Calculated properties

Ga2B4N3P3 (P3m1), in the Al2B4N3P3 lattice / DFT-LDA (remark: doubtful: a control may not isolate what it is meant to, or may not be quite as described) / density of electronic states g(E) within roughly 0.4 eV on either side of the Fermi level: 0.203 states/eV per atom